| Crystal | Space group | Case | Theory | Total magnetization of the cell [μB] | max. atomic spin moment ms [μB] |
|---|---|---|---|---|---|
| Ba3Ti2PbO9 | Amm2 | neutral Ba vacancy (site 2 of 2), 30-atom cell | r2SCAN+rVV10 | 1.972 | 0.410 |